Calculated properties

loss of one Br atom from adsorbed MoO2Br2 to the Mo(110) surface, leaving MoO2Br* and Br*, at a bromine precoverage of 5.3 atoms per nm², 1.12 nm² cell by harmonic transition-state theory on RPBE//rev-vdW-DF2 (remark: the barrier may be too high, as the path starts above the reactants' lowest state; the layer rearranges into a higher form than its reference, and a lower one may exist; may be too fast, as any rise to the separated fragments isn't counted) → log10 of the reaction probability per collision from the gas (300 °C, if the layer doesn't block it) -1.2